DFT results

HfZrO4 [Pc], interstitial H next to interstitial O, polar orthorhombic phase, Hf and Zr in alternate (001) planes, charge -3, atom: Zr with 1 H at 1.93 Å and 8 O at 2.06 to 2.76 Å, 1.9 Å from the defect; r2SCAN ΔSCF (remark: such values missed their lab check, which had only other elements); Zr 3d core-level shift relative to the perfect crystal -0.79 eV; Zr 3d BE shift due to initial-state effects, relative to the perfect lattice -0.55 eV; ΔE_B(Zr 3d) due to final-state effects (vs. the pristine host) -0.24 eV
monoclinic ZrO2 [P21/c], Pt on Zr's site, charge -2, atom: Zr with 7 O at 1.96 to 2.30 Å, 4.1 Å from the defect; HSE06 ΔSCF on r2SCAN geometries (remark: such values missed their lab check, which had only other elements); Zr 3d core-level shift relative to the perfect crystal -0.71 eV
interface model of orthorhombic Hf0.5Zr0.5O2(100) on a-SiO2, Zr atom (bonded to 7 O at 1.99 to 2.60 Å; 2.4 Å from the defect's centre; 3.9 Å into the orthorhombic Hf0.5Zr0.5O2 from the interface) at an O vacancy (charge +2; 1.8 Å into the orthorhombic Hf0.5Zr0.5O2 from the interface) in a stack; HSE06 ΔSCF (remark: atoms' shifts narrowly missed their lab check; one small model of the interface; the alloy is an ordered stand-in); Zr 3d core-level shift relative to the same atom in the defect-free structure 0.27 eV
amorphous Al2O3 capped with amorphous ZrO2, Zr atom (bonded to 7 O at 2.01 to 2.72 Å; 3.9 Å from the defect's centre; 1.6 Å into the amorphous ZrO2 from the interface) at interstitial H (charge +1; 1.6 Å into the amorphous Al2O3 from the interface) in a stack; PBEsol ΔSCF on HSE06 geometries (remark: atoms' shifts narrowly missed their lab check; one small model of the interface); zirconium 3d binding energy minus its average over the interior of the amorphous ZrO2 lacking the defect 0.40 eV; initial-state (IS) core-level shift ΔE_IS of Zr 3d, with the mean binding energy inside the defect-free amorphous ZrO2 taken as zero 0.37 eV; core-hole screening part of the zirconium 3d XPS peak shift from the mean position inside the defect-free amorphous ZrO2 layer 0.03 eV
Hf0.5Zr0.5O2/SiO2 on Si(001), Zr atom (bonded to 6 O at 1.98 to 2.39 Å; 3.7 Å into the amorphous Hf0.5Zr0.5O2 from the SiO2/Hf0.5Zr0.5O2 interface nearest the channel's lower face) in a stack; r2SCAN ΔSCF on HSE06 geometries (remark: atoms' shifts narrowly missed their lab check; one small model of the interface; a final state kept from drawing electrons into an empty level); Zr 3d core-level shift with respect to the mean binding energy in the a-Hf0.5Zr0.5O2 interior -0.25 eV
TiN(001)/a-ZrO2/TiN(001) stack with 5.2 extra O atoms per nm², Zr atom (bonded to 6 O at 1.91 to 2.21 Å; 3.2 Å into the amorphous ZrO2 from the electrode's outer plane) in a stack; PBEsol ΔSCF on r2SCAN geometries (remark: atoms' shifts narrowly missed their lab check; one small model of the interface; the shift's zero is unsure by a few tenths of an eV); Zr 3d CLS vs. mean BE in a-ZrO2 at 3–5.5 Å from the metal -0.48 eV; initial-state component of the Zr 3d BE shift (vs. mean BE 3–5.5 Å from the metal in a-ZrO2) -0.56 eV; final-state term of ΔE_B(Zr 3d) relative to the mean line 3–5.5 Å from the metal in a-ZrO2 0.08 eV
zircon (ZrSiO4), zirconium–oxygen divacancy (Vac(Zr)–Vac(O)), charge -2, atom: Zr with 7 O at 1.98 to 2.44 Å, 2.3 Å from the defect; HSE06 ΔSCF on r2SCAN geometries (remark: such values missed their lab check, which had only other elements); Zr 3d core-level shift relative to the perfect crystal -0.37 eV
α-quartz SiO2 [P3221], C on O's site next to Zr on Si's site, charge +2, atom: Zr with 5 O at 1.88 to 2.57 Å and 1 C at 2.24 Å, part of the defect; HSE06 ΔSCF on r2SCAN geometries (remark: such values missed their lab check, which had only other elements); Zr 3d XPS chemical shift vs. Zr on the Si site (q = 0) 2.21 eV